Calculated properties

compound  space group  case  functional  remark  average bond length at the dopant site (8 nearest neighbors) [Å]
Ca8As5S  I-4  Sn substituting for As (site 2 of 2), 1 in 10  DFT-r2SCAN  doubtful: the cells may differ in a second way, such as a distortion that only some of them made, so their differences needn't come from the stated change  3.191